Computed values

When Zn8(NH2)8ClF7 (space group P1) is calculated with TASK, the computed band gap is 5.38 eV.
We ran HSE06 hybrid DFT on half-Heusler ScPdBi and found that its computed band gap is 0.35 eV.
When YZrN2 (space group Fd-3m) is calculated with r2SCAN meta-GGA, the computed band gap is 0.00 eV.
When Lu3GaSe2 (space group I4/mmm) is calculated with r2SCAN meta-GGA, the computed band gap is 0.00 eV.